{"compound": "Ti6AlPb", "space_group": "P-6m2, No. 187", "method": "PET-OMAD-S (machine-learned potential)", "elastic constant C11 [GPa]": 87.97, "elastic constant C12 [GPa]": 163.9, "elastic constant C13 [GPa]": 58.95, "elastic constant C33 [GPa]": 193.7, "elastic constant C44 [GPa]": 33.38}
{"compound": "Cs2TeO3", "space_group": "P321, No. 150", "method": "PET-OMAD-S (machine-learned potential)", "elastic constant C11 [GPa]": 29.87, "elastic constant C12 [GPa]": 22.11, "elastic constant C13 [GPa]": 10.10, "elastic constant C33 [GPa]": 26.22, "elastic constant C44 [GPa]": -2.62}
{"compound": "Ta", "space_group": "Fm-3m", "method": "PET-OMat-S (machine-learned potential)", "remark": "doubtful: the cell is unstable against strain in DFT", "elastic constant C11 [GPa]": 46.32, "elastic constant C12 [GPa]": 212.9, "elastic constant C44 [GPa]": 25.03}
{"compound": "Ag", "space_group": "Im-3m", "method": "PET-OMat-S (machine-learned potential)", "elastic constant C11 [GPa]": 84.32, "elastic constant C12 [GPa]": 90.92, "elastic constant C44 [GPa]": 51.01}
{"compound": "LiScO2", "space_group": "R-3m", "method": "GGA-PBEsol", "remark": "doubtful: the cell is unstable against strain in DFT", "elastic constant C11 [GPa]": 226.4, "elastic constant C12 [GPa]": 63.29, "elastic constant C13 [GPa]": 48.18, "elastic constant C33 [GPa]": 295.0, "elastic constant C44 [GPa]": -14.29}
{"compound": "Ge3Pb3C4", "space_group": "R3m, No. 160", "method": "SevenNet-l3i5 (machine-learned potential)", "remark": "doubtful: it relaxed to a cell whose proportions differ from the given one's by over 8%", "elastic constant C11 [GPa]": -61.96, "elastic constant C12 [GPa]": 235.6, "elastic constant C13 [GPa]": 42.74, "elastic constant C33 [GPa]": 146.9, "elastic constant C44 [GPa]": -3.15}
{"compound": "NaLaHf2O6", "space_group": "R3", "method": "SevenNet-0+D3(BJ) (machine-learned potential)", "elastic constant C11 [GPa]": 274.1, "elastic constant C12 [GPa]": 125.9, "elastic constant C13 [GPa]": 93.21, "elastic constant C33 [GPa]": 179.6, "elastic constant C44 [GPa]": -93.33}
{"compound": "KZrCl3", "space_group": "P63/mmc", "method": "PET-OMat-S (machine-learned potential)", "elastic constant C11 [GPa]": 26.68, "elastic constant C12 [GPa]": 14.45, "elastic constant C13 [GPa]": 13.50, "elastic constant C33 [GPa]": 59.28, "elastic constant C44 [GPa]": -0.62}